Calculated properties

At the r2SCAN meta-GGA level, CsCl-type LuAu shows a formation energy per atom of -0.92 eV atom⁻¹.
According to r2SCAN+rVV10 shifted to the HSE06 gap, tetragonal Ag1 Br4 K1 Li2 (space group I-42m, no. 121) has a direct absorption onset at α = 1 μm⁻¹ of 4.49 eV, a calculated absorption threshold measured from the band-gap energy of 0.03 eV, a direct absorption onset at α = 10 μm⁻¹ of 5.51 eV, a direct optical absorption coefficient α at λ = 589 nm of 0.00 per μm and an ideal solar cell efficiency η (thickness L = 0.5 μm, direct absorption) of 0.0 %.